1. pristine Cu(111), O atom (bonded to C and Al) of intact adsorbed Al(OMe)3, adsorbate coverage of 1.14 per nm²: RPBE ΔSCF on r2SCAN+rVV10 geometries (remark: its lab check passed, but had no case like this) O 1s binding energy (referenced to the Fermi level, calibrated to one measured line) 530.84 eV
2. 4H-SiC [P63mc], Ca on Si's site, 4H polytype, charge +1, spin 3/2, on the quasi-cubic site of Si, about Cs symmetry, nucleus: Ca with 5 C at 2.24 to 2.98 Å, part of the defect, 2.25 Å from the atom with the most spin: PBEsol on HSE06 geometries (remark: a state with opposed spins is lower; the ground state is unsure) ⁴³Ca quadrupolar coupling constant CQ -0.49 MHz, spin density integrated over the atom's Voronoi cell 0.213 electrons
3. h-boron nitride, magnesium–vacancy defect pair (Mg_{B}–V_{N}), at the measured lattice, charge -2, atom: B with 2 N at 1.49 to 1.62 Å and 1 B at 1.86 Å, 1.2 Å from the defect: PBEsol ΔSCF on r2SCAN geometries (remark: such values missed their lab check, which had only other elements) B 1s core-level binding energy shift from the defect-free crystal -3.37 eV
4. sigma-5 (310)[001] symmetric tilt grain boundary in fcc Au with F impurity, areal solute density 1/0.54 nm⁻²: RPBE (remark: only its sign in r2SCAN was checked against measurements) free-surface minus interface segregation energy per solute atom (Rice-Wang, negative = embrittling), with the solute at its as-cleaved surface site -0.49 eV